{"compound": "ordered Sc2Se0.5S2.5", "space_group": "Pm, no. 6", "method": "vdW-DF2", "harmonic mean of the directional hole effective masses [m_e]": 0.449, "mixing energy relative to Sc2Se3 and Sc2S3 in the P21/m structure [meV per atom]": 2.359}
{"compound": "VN2F4", "space_group": "P-1, no. 2", "method": "HSE06+D3(BJ)", "remark": "doubtful", "harmonic mean of the directional hole effective masses [m_e]": 6.364}